{"compound": "Cu2GaAlTe4", "space_group": "I-42m", "method": "DFT (PBEsol)", "shear modulus (VRH average) [GPa]": 25.75, "Young's modulus (Voigt–Reuss–Hill average) [GPa]": 67.17, "C11 [GPa]": 78.75, "C12 [GPa]": 46.17, "C13 [GPa]": 46.28}
{"compound": "Zr2VC3", "space_group": "Immm", "system": "on the lattice of Zr2TiC3", "method": "DFT (r2SCAN)", "electronic density of states near the Fermi level (within about 0.2 eV) [states/eV per atom]": 0.368, "Drude plasma energy ħω_p averaged over directions [eV]": 4.209, "ρ0λ averaged over transport directions [10⁻¹⁶ Ω m²]": 13.52}
{"compound": "V2Co3Ni", "space_group": "Cmmm", "system": "pressure: 10 GPa", "method": "WC", "electronic density of states near the Fermi level (within about 0.2 eV) [states/eV per atom]": 1.111}
{"compound": "COS", "space_group": "R3m", "method": "r2SCAN+D3(BJ)", "lowest q = 0 optical phonon frequency ν_opt (minus sign if imaginary) [1/cm]": 107.0}
{"compound": "Zn2Ge2P3Sb", "space_group": "C2", "method": "DFT (PBEsol)", "volume [Å^3/atom]": 21.5}
{"compound": "ScRhNiIn", "space_group": "F-43m", "method": "DFT (r2SCAN)", "theoretical energy gap [eV]": 0.00}
{"compound": "KTlSeS", "space_group": "Ima2", "method": "DFT (PBEsol)", "theoretical energy gap [eV]": 1.24}
{"compound": "W2Mo2S7Se", "space_group": "P3m1", "system": "(0001) biaxial strain, ε = +0.75%", "method": "GFN1-xTB (tight binding)", "remark": "doubtful: it relaxed to a cell whose proportions differ from the given one's by over 8%", "volume [Å^3/atom]": 17.7}
{"compound": "Be2Cd2HgSe5", "space_group": "R3m", "method": "PET-OMat-S+D3(BJ) (machine-learned potential)", "bulk modulus K [GPa]": 55}
{"compound": "kesterite-type Cu2MnGeS4", "method": "r2SCAN+rVV10", "volume [Å^3/atom]": 18.8}
{"compound": "RbClF2", "space_group": "R-3m", "system": "with the lattice vectors of KClF2", "method": "hybrid DFT (HSE06)", "theoretical Eg (direct) [eV]": 5.506}
{"compound": "TaNbCu3Al3", "space_group": "P4mm", "system": "(001) biaxial strain, ε = -1.5%", "method": "PET-OMAD-S (machine-learned potential)", "lowest q = 0 optical phonon frequency ν_opt (minus sign if imaginary) [1/cm]": 99.07}
{"compound": "InCrO2", "space_group": "R-3m", "system": "+0.5% biaxial strain in the (11-20) plane", "method": "hybrid DFT (HSE06)", "remark": "without LO-TO splitting", "top zone-centre optical mode [1/cm]": 625}
{"compound": "InGa4AlSb6", "space_group": "P3m1", "method": "B3LYP", "theoretical energy gap [eV]": 0.79}
{"compound": "Pt2NiAl", "space_group": "P4/mmm", "method": "MACE-MPA-0 (machine-learned potential)", "shear modulus (VRH average) [GPa]": 90.49, "Young's modulus (Voigt–Reuss–Hill average) [GPa]": 237.6, "C11 [GPa]": 312.0, "C12 [GPa]": 170.0, "C13 [GPa]": 169.5, "C33 [GPa]": 266.0}
{"compound": "BaInP", "space_group": "P3m1", "method": "DFT (r2SCAN)", "remark": "without LO-TO splitting", "top zone-centre optical mode [1/cm]": 220}